Within PBEsol against the same mixture, NaLi2AlF6 [Pc] (compare: mixture) is found to have a PBEsol energy relative to the mixture of competing phases of 29 meV/atom.